compound; symmetry; theory; remark; formation energy referenced to the P-1 phases of AuSeCl and AuSeBr [meV atom⁻¹]
Au2Se2BrCl; P1, no. 1; r2SCAN+rVV10; doubtful: it includes the strain energy of another functional's geometry; 0.386